First-principles data

When AlCuAu<sub>2</sub> (P4/mmm) is calculated with WC (remark: doubtful: it includes the strain energy of another functional's geometry), the ΔE<sub>f</sub> is -0.28 eV per atom.
When wurtzite BeS (P6<sub>3</sub>mc) ((0001) biaxial strain, ε = +1%) is calculated with HSE06+BSE, the index of refraction n at a wavelength of 589 nm accounting for electron-hole attraction is 2.483.